According to ωB97M-V//ωB97X-D3(BJ), the gas-phase dissociation ZrCl4(SMe2)⁻ → ZrCl4⁻ + Me2S (remark: not checked against measurements) has a 0 K dissociation energy of 0.54 eV.
At the ωB97M-V//ωB97X-D3(BJ) level, gaseous Mo(tBu)Cl5 (name: (tert-butyl)pentachloromolybdenum) (remark: not checked against measurements; spin-contaminated; lacks the spin-orbit correction) shows a VDE of the rearranged anion of 2.70 eV.